First-principles data

| Formula | Symmetry | System | Functional | Remark | Result |
|---|---|---|---|---|---|
| Cu (copper) | Fm-3m, no. 225 | Li substituting for Cu at the (111) coherent twin boundary | DFT-r2SCAN | not checked against measurements | segregation energy at the site closest to the fault plane (negative = bound) -0.014 eV |
| bare ruthenium(0001) | - | reaction TiCl4 → TiCl4* (between the inhibitors) at a full inhibitor layer of bis(dimethylamino)dimethylsilane (bound by SiMe2(NMe2)2 → SiC6H17N2* + ½ H2; 1.9 per nm²), in-plane cell area 1.57 nm², pressure of the gas 10 Pa | transition-state theory on rev-vdW-DF2//r2SCAN+rVV10 | not checked against measurements; from a constrained structure, not a true saddle; the inhibitors move aside, over an unknown barrier; the top may be a constrained point on the way into the layer; with estimated vibrations | log10 γ (γ = reaction probability per collision) at 250 °C -0.7 |
| aqueous species VO(NH3)(H2O)4²⁺ | - | octahedral, spin multiplicity 2 | ωB97M-V/SMD//B3LYP-D4 with 12 explicit outer waters | - | net intrinsic atomic orbital charge of the outer-sphere water molecules 0.62 e |
| decomposition of surface-bound CH2CC to surface-bound CHCC and hydrogen adatom on Mo(321) | - | - | optB88-vdW//rev-vdW-DF2 | not checked against measurements | Δ_rE for separately adsorbed species -0.54 eV |
| amorphous SiO2 surface bearing 4.1 OH groups per nm² | - | reaction O-H* + AlMe2(OiPr) → O-AlMe(OiPr)* + CH4 (AlMe2(OiPr) = isopropoxodimethylaluminium) at a full inhibitor layer of acetic acid (bound by AcOH + OH* → C2H3O2* + H2O; 3.4 per nm²), in-plane cell area 1.45 nm², pressure of the gas 10 Pa | transition-state theory on ωB97M-V//r2SCAN+rVV10 | not checked against measurements; an unconfirmed saddle; one patch of a glass that a learned potential made; the slab has a lower form; with estimated vibrations | base-10 logarithm of the unimolecular rate constant from the adsorbed state in s⁻¹ at 250 °C 1.6 |
| the gas-phase dissociation MoF5Cl⁺ → MoF4Cl⁺ + F | - | - | ωB97M-V//ωB97X-D3(BJ) | not checked against measurements | fragmentation energy at 0 K 1.69 eV |
| gaseous SnF4(NH3) | - | name: amminetetrafluorotin | ωB97M-V//ωB97X-D3(BJ) | not checked against measurements | first vertical ionization energy 13.29 eV; IE_ad (cation made up of loosely associated fragments) 10.74 eV; EA_v 0.38 eV; adiabatic electron affinity (AEA) 1.48 eV; anion vertical electron detachment energy (VEDE) 2.99 eV |
| AlN (aluminium nitride) | - | Ge_{Al} defect, overall spin moment 1 μB when the defect charge is 0, 0 μB when it is -1 | DFT-r2SCAN | one charge is never the lowest (negative U); one vibration describes it poorly; such barriers missed their lab check, and real ones can be far lower | classical electron capture barrier at charge 0 from the configuration coordinate diagram 0.07 eV; Marcus activation energy for electron capture by the defect in charge state 0 0.02 eV; hole capture barrier from Marcus theory (initial charge state -1) 0.90 eV |
| an extra F atom in amorphous Mo2C | - | mean over cells, most stable site half filled in equilibrium with ideal F2 gas | RPBE on rescaled r2SCAN geometries | not checked against measurements; a most stable site has a host atom moved to another place, and a lower one may have been missed; a site's energy may be too low, if the glass itself settled; a learned potential made the glass | log10 of the gas pressure in bar at 25 °C -32.0; log10 of the gas pressure in bar at 100 °C -23.8; log10 of the gas pressure in bar at 400 °C -9.4 |
| amorphous multicomponent oxide with In, Ga and Zn cations in a mole ratio of 2:1:2 | - | Ga atom (bonded to 4 O; 2.93 Å from the defect) at interstitial H (charge -1; as a hydroxyl; nearest metals Zn at 2.5 Å, In at 2.7 Å, Ga at 2.7 Å, Ga at 2.9 Å and Ga at 3.0 Å) | DFT-r2SCAN | not checked against measurements; a learned potential made the glass; it may ionize in a larger cell; metals trap two of the electrons, and in HSE06 such forms are almost never as stable as charge +1; includes a lasting rearrangement of the glass; without the cell's charged background, about 0.2 eV higher per unit of positive charge; with the core hole its sign may differ | initial-state Ga 1s core-level shift (CLS) from the mean Ga binding energy in the defect-free film 0.14 eV; Ga 1s binding energy shift in the initial-state approximation, relative to the same atom without the defect 0.19 eV |
| InGaZnO4 (amorphous) | - | O atom (bonded to 3 In and 1 Ga; 3.29 Å from the defect) at an O vacancy (charge 0; the missing O was bonded to 1 In, 1 Ga and 2 Zn; nearest metals Ga at 1.7 Å, Zn at 1.8 Å, Zn at 2.3 Å, In at 2.4 Å and Zn at 3.2 Å) | LAK on r2SCAN geometries | such values missed their lab check; a learned potential made the glass; the sign means little, as η is near 1 | NQCC C_Q for ¹⁷O -2.44 MHz |
| isolated neutral Ca–Pt diatomic system | - | pair energy minus the sum of the isolated-atom energies, lowest state found | scalar-relativistic MP2 | not checked against measurements; lacks spin-orbit coupling, which matters here | interaction energy ΔE_int at 1.6 Å 4.719 eV; interaction energy ΔE_int at 1.8 Å -1.063 eV; interaction energy ΔE_int at 2 Å -3.177 eV |